r2SCAN gives Mo7Hf (Im-3m) a ratio of absorption cross-section to particle volume for a small sphere suspended in water at wavelengths of 400 to 700 nm of 9.7 μm²/μm³ and a ratio of absorption cross-section to particle volume for a small sphere suspended in water at wavelengths of 700 to 1350 nm of 3.7 μm²/μm³.
r2SCAN predicts that GaZnNb4 (P4/mcc) has a ratio of absorption cross-section to particle volume for a small sphere suspended in water at wavelengths of 400 to 700 nm of 13 μm²/μm³ and a ratio of absorption cross-section to particle volume for a small sphere suspended in water at wavelengths of 700 to 1350 nm of 4.0 μm²/μm³.
r2SCAN predicts that HfNbSn4 (I4/mcm) has a ratio of absorption cross-section to particle volume for a small sphere suspended in water at wavelengths of 400 to 700 nm of 12 μm²/μm³ and a ratio of absorption cross-section to particle volume for a small sphere suspended in water at wavelengths of 700 to 1350 nm of 4.4 μm²/μm³.
r2SCAN predicts that Sn2Au9Sr (R-3m) has a ratio of absorption cross-section to particle volume for a small sphere suspended in water at wavelengths of 400 to 700 nm of 19 μm²/μm³ and a ratio of absorption cross-section to particle volume for a small sphere suspended in water at wavelengths of 700 to 1350 nm of 4.4 μm²/μm³.